r²SCAN+rVV10 gives a single Mo atom adsorbed on a pseudomorphic Ru single layer on Mo(110) (remark: not checked against measurements; the added element's arrangement is assumed) an adatom migration barrier for hopping in the most favourable direction of 0.650 eV and an Ea for exchange with a surface atom of 0.612 eV.

r2SCAN predicts that substitutional N on the O site in amorphous Ga-Zn-O (Ga:Zn = 1:2) (at an O site originally bonded to Ga at 1.82 Å, Zn at 1.92 Å, Zn at 1.99 Å) (remark: a learned potential made the glass; not checked against measurements, and a related check on crystals missed; a single hole may be bound too weakly; one site in one model; the holes would rather be in the valence band) has a charge-state transition level (+1/0) under the CBM of 1.75 eV and a charge-state transition level (+1/0) referenced to the VBM of -0.21 eV.

transition-state theory on optB88-vdW//r²SCAN+rVV10 gives the reaction O-H* + Ti(NMe2)4 → O-Ti(NMe2)3* + HNMe2 (Ti(NMe2)4 = tetrakis(dimethylamido)titanium) at a full inhibitor layer of acetic acid (bound by AcOH + OH* → C2H3O2* + H2O; 3.4 per nm²), less one molecule per cell, on amorphous SiO2 film surface with an areal OH density of 4.1/nm² (1.45 nm² cell, gas at 10 Pa) (remark: not checked against measurements; one patch of a glass that a learned potential made; the separated products may be too high; the slab has a lower form; with estimated vibrations) an EA (Arrhenius) for volatile product desorption at 250 °C of 0.67 eV and a decadic logarithm of the rate constant for release of the gaseous product from the surface in s⁻¹ at 250 °C of 12.2.

harmonic transition-state theory on optB88-vdW//rev-vdW-DF2 gives *SiHI → *SiH + *I over Cu(111) (remark: the same calculation in rev-vdW-DF2 missed its lab check on barriers) a log10 of the forward rate constant in s⁻¹ at 200 °C of 11.5, a log10 of the forward rate constant in s⁻¹ at 300 °C of 11.6, a log10 of the forward rate constant in s⁻¹ at 400 °C of 11.7 and a log10 of the reverse reaction rate per site in s⁻¹ at unit coverages and 300 °C of 8.3.

RPBE-D3//r²SCAN+rVV10 predicts that tBuNH2 adsorbed on hydroxylated monoclinic HfO2(-111), with 2.3 terminal OH and 2.3 bridging OH per nm² (coverage 0.76 per nm², intact) (remark: not checked against measurements) has a binding energy to the surface (negative if bound) of -1.40 eV.

r2SCAN predicts that a substitutional niobium impurity at the zirconium site complexed with a substitutional nitrogen impurity at the oxygen site in monoclinic zirconium(IV) oxide (charge 0, at a 4-fold site of O, C1 symmetry, atom: the defect's N, with 1 Nb, 3 Zr and 4 O as neighbours) has an on-site IFC along the stiffest principal axis (rest of the lattice fixed) of 24.1 eV/Å², an on-site force constant along the intermediate principal axis (all other atoms fixed) of 14.2 eV/Å² and an on-site force constant along the softest direction (all other atoms fixed) of 11.4 eV/Å².

PBEsol predicts that a substitutional phosphorus impurity at the arsenic site in zinc-blende aluminium arsenide (neutral) has an on-site IFC of P (isotropic) of 10.8 eV/Å².

ωB97M-V//ωB97X-D3(BJ) gives the gas-phase dissociative electron attachment e⁻ + GaCl(NEt2) → GaCl + NEt2⁻ (remark: not checked against measurements) a reaction threshold energy from thermochemistry at 0 K of 0.06 eV.